Computed values

Within rev-vdW-DF2, CH3CH2OH* → CH2CH2OH* + H* on Ru(0001) precovered with 1.3 cod nm⁻² (1.59 nm² cell, cod: 1,5-cyclooctadiene) (remark: this method missed its lab check on clean surfaces' barriers; it binds differently on the clean surface; the clean surface's cell may differ in width) is found to have a ΔΔE_TS (covered − clean, each vs. gas phase) of 0.22 eV.